Simulation summary

Ti$_{2}$PtAl$_{3}$ in Imma, neutral titanium monovacancy (V$_{Ti}$) (next to 10 Al and 2 Ti), 24-site supercell, all Δμ = 0 relative to the elemental phases by WC (remark: doubtful: it includes the strain energy of another functional's geometry) -> formation energy 2.44 eV